Calculated properties

formula & case & theory & remark & ΔG‡ component at 25 °C from the electronic energy in vacuum [kJ mol⁻¹] & continuum solvation contribution to the Gibbs energy of activation at 25 °C [kJ mol⁻¹] & contribution of the zero-point energy change to the free energy of activation at 25 °C [kJ mol⁻¹] & thermal enthalpy contribution to the Gibbs free energy of activation at 25 °C [kJ mol⁻¹] & entropy term (-TΔS) of the free energy barrier at 25 °C [kJ mol⁻¹] \\
\hline
cleavage of the Si–N bond of the silicon nitride cluster model Si(NHSiH3)2(OH)-NHSiH3 by HF in aqueous solution & 3 added explicit waters, c(etchant) = 1 mol/L, along the associative path & ωB97M-V/SMD//B3LYP-D4 & this method missed its lab check; ωB97M-V's Si-N barriers are far below those from measured etch rates & -9.8 & -10.7 & 14.5 & 0.5 & 50.8 \\
cleavage of the Zn–O bond in the Zn(OH)(H2O)2–OGa(OH)2(H2O) cluster (a model of In, Ga, Zn or Sn oxide, e.g. IGZO or ITO) by aqueous HF2⁻ & 3 additional explicit H₂O, etchant at 1 mol L⁻¹, path starting with binding of the new group at the metal center & ωB97M-V/SMD//B3LYP-D4 & this method missed its lab check; the metal has fewer neighbors than in many solids, so may react far more easily than its film; the metal may hold too few waters; ωB97M-V's barriers on metals are below measured ones; forms with a further bridge, which can be much lower, were left out & 32.6 & -23.6 & 1.5 & -2.2 & 5.2 \\
breaking of the germanium-germanium bond in GeH2F-GeH3 (a molecular model of germanium) by liquid water & microsolvated by 3 additional waters, in pure water, associative channel & ωB97M-V/SMD//B3LYP-D4 & this method missed its lab check; ωB97M-V's barriers for Ge and SiGe are far above those from measured etch rates & 147.1 & -40.7 & -0.2 & -0.8 & 44.5 \\
ethylenediamine-assisted hydrolysis of the Si–O bond in Si(OH)F2-OSiH3 (SiO2 cluster model) in aqueous solution & 3 added explicit waters, c(etchant) = 1 mol/L, along the associative path & ωB97M-V/SMD//B3LYP-D4 & this method missed its lab check & 84.5 & -29.5 & -5.2 & -1.0 & 0.8 \\
reaction of the OH⁻ anion with Sn(OH)3–OSn(OH)3 (model compound for SnO2) that cleaves the Sn–O linkage in water & 4 extra explicit H2O, [etchant] = 1 M, hydrolysis pathway & ωB97M-V/SMD//B3LYP-D4 & this method missed its lab check; the metal has fewer neighbors than in many solids, so may react far more easily than its film; the metal may hold too few waters; ωB97M-V's barriers on metals are below measured ones; forms with a further bridge, which can be much lower, were left out & 39.7 & 1.9 & -0.7 & -3.2 & 6.3 \\
the aqueous cleavage of the Si-Si bond of Si(OH)3-SiH3 (a cluster model of silicon) by HF & 2 further explicit waters, etchant at 1 mol/L, associative path & ωB97M-V/SMD//B3LYP-D4 & this method missed its lab check & 55.8 & -27.4 & 5.7 & -1.8 & 50.7 \\
the aqueous oxidation of the Ga-P bond of GaCl2(H2O)-PH2 (a cluster model of GaP) by Br2 & 3 further explicit waters, etchant at 1 mol/L, multistep oxidation & ωB97M-V/SMD//B3LYP-D4 & this method missed its lab check; the metal has fewer neighbors than in many solids, so may react far more easily than its film; the metal may hold too few waters; ωB97M-V's barriers on metals are below measured ones & -89.4 & 66.4 & 3.3 & 0.0 & 56.7 \\
Ge-O bond-breaking step for Ge (cluster model Ge(GeH3)3-OH) reacting with H3PO4 in water & 3 added explicit waters, c(etchant) = 1 mol/L, along the associative path & ωB97M-V/SMD//B3LYP-D4 & this method missed its lab check; rough, as its top isn't a saddle & -30.1 & 14.7 & 7.2 & 0.7 & 56.6 \\
cleavage of the Si–H bond in the SiGe cluster model Si(GeH3)(SiH3)2-H by aqueous F⁻ & 3 added explicit waters, c(etchant) = 1 mol/L, along the associative path & ωB97M-V/SMD//B3LYP-D4 & this method missed its lab check & 9.2 & 59.9 & 3.2 & -2.3 & 60.7 \\
the aqueous cleavage of the Si-C bond of Si(OH)2F-CH3 (a cluster model of a low-k organosilicate) by acid hydrolysis with H3O⁺ & 3 further explicit waters, etchant at 1 mol/L, associative path & ωB97M-V/SMD//B3LYP-D4 & this method missed its lab check; probably too high, as the hydronium must stay beside the bond & 122.2 & 4.7 & 7.0 & -5.7 & 64.6 \\
aqueous cleavage of the B-O bond of [B(OH)3-OSiH3]⁻ (a cluster model of borosilicate glass) by F⁻ & microsolvated by 3 additional H2O, c(etchant) = 1 mol/L, dissociative path & ωB97M-V/SMD//B3LYP-D4 & this method missed its lab check; continuum solvation is poor at so high a charge & 206.8 & -218.9 & 13.5 & -5.3 & 64.8 \\
cleavage of the Si–Si bond in the Si cluster model Si(OH)3-SiH3 by HCl in water & reactants plus 3 explicit H2O, preformed etchant complex conc. 1 M, direct non-adduct route & ωB97M-V/SMD//B3LYP-D4 & this method missed its lab check & 49.7 & 25.9 & -1.2 & 3.4 & 42.9 \\